DFT results

O4 Te1 Zn1 in #216
functional: GW (G0W0@PBE)
calculated smallest direct gap: 3.903 eV

C2 Mo1 Ta1 in #164, using the TaNbC₂ cell parameters
functional: DFT (PBE)
mean distance to the nearest neighbour: 2.274 Å
mean distance from the Mo site to its 6 nearest neighbours: 2.267 Å

perovskite cesium calcium chloride
functional: DFT-LDA
volume: 29 Å³/atom

Ti2VSnSe8 in P-3m1
functional: r2SCAN meta-GGA
density of states within about 0.4 eV of the Fermi level: 0.341 states/eV per atom
spin polarisation near the Fermi level: 41.12 %
largest spin moment on one atom: 1.408 μB

Bi1 Na6 Sb1 in #187
functional: DFT (PBE)
formation energy: -0.4 eV/atom

Ge1 Hf1 Si7 Ti7 in #6, (001) biaxial strain, ε = +1.5%
functional: r2SCAN meta-GGA
lattice constant a: 6.688 Å
lattice constant b: 3.717 Å
lattice constant c: 10.00 Å
density: 5.227 g/cm³
mean distance to the nearest neighbour: 2.511 Å
shortest distance from Ge to its first shell of neighbours: 2.488 Å

W3Re in Immm
functional: MACE-MPA-0 (machine-learned potential)
remark: without LO-TO splitting
highest zone-center phonon: 187 cm-1

sodium niobium oxide (NaNbO₃) in #33, (001) biaxial strain, ε = +1.5%
functional: PBE0@PBE
calculated band gap: 5.3 eV
lab value: unstrained NaNbO3 (Pbcm): band gap = 3.4 eV (approximate typical value)